DFT results

Task: estimate the r²SCAN+rVV10 result for Ag1 Cl8 Cu2 Th1 in P-1, no. 2.
Answer: convex hull distance ΔE_hull 64 meV/atom, crystal binding energy relative to isolated atoms 3.80 eV/atom, density ρ 4.12 g/cm3 and ΔE_f with SOC -1.438 eV/atom

Task: estimate the r2SCAN result for Fe1 Pt1 V2 in P4/mmm, no. 123.
Answer: electric field gradient V_zz at V -1.14 ×10²¹ V/m², quadrupole asymmetry parameter for vanadium 0.09, absolute value of the nuclear quadrupole coupling constant of vanadium 1.43 MHz, maximum vanadium nuclear quadrupole resonance (NQR) frequency 0.306 MHz, electric field gradient V_zz at Fe -4.18 ×10²¹ V/m² and quadrupole asymmetry parameter for iron 0.00

Task: estimate the r²SCAN+U result for La2 Mg1 O6 W1 in P-1, no. 2.
Answer: mean combined spin moment of each W atom and the polarization it induces 2 Bohr magnetons

Q: What does r2SCAN give for Au1 Cs1 H3 K1 in P63/mmc, no. 194?
A: The electric field gradient V_zz at Cs is 9.24 ×10²¹ V/m², the quadrupole asymmetry parameter for cesium is 0.00, the absolute value of the nuclear quadrupole coupling constant of cesium is 0.766 MHz, the maximum cesium nuclear quadrupole resonance (NQR) frequency is 0.164 MHz, the electric field gradient V_zz at K is 0.27 ×10²¹ V/m² and the quadrupole asymmetry parameter for potassium is 0.00.